Computed values

formula, space group, system, theory, remark, defect formation energy [eV]
Bi2HfO6Sr, R3, "neutral interstitial O, 30-atom supercell, referenced to the pure elements", optPBE-vdW, doubtful: it includes the strain energy of another functional's geometry, 0.44
Al5GaP3Sb3, Pmm2, "neutral Ga antisite on the P site (site 2 of 2), 24-atom supercell, referenced to the pure elements", rev-vdW-DF2, doubtful: it includes the strain energy of another functional's geometry, 2.70
MgMoO6Sc2, R3, "neutral Sc antisite on the Mo site, 40-atom supercell, referenced to the pure elements", BEEF-vdW, doubtful: it includes the strain energy of another functional's geometry, -5.34
As4P3SY8, R-3m, "neutral Y vacancy (next to 3 As, 2 P and 1 S), 32-atom supercell, referenced to the pure elements", GGA-PBEsol, -, 5.83
GeMo3Nb3Sn, R3, "neutral N interstitial defect, 32-atom supercell, referenced to the pure elements", r²SCAN, -, 0.70
SrPdZnGe2, I-4m2, "neutral Sr interstitial, 25-atom cell, from the pure elements", GGA-PBEsol, -, 3.51
YScN2, C2/m, "neutral Y interstitial, 32-atom cell, from the pure elements", GGA-PBEsol, -, 7.09
AlAuLa, Imm2, "neutral La antisite on the Au site, 24-atom supercell, referenced to the pure elements", GGA-PBEsol, -, 2.55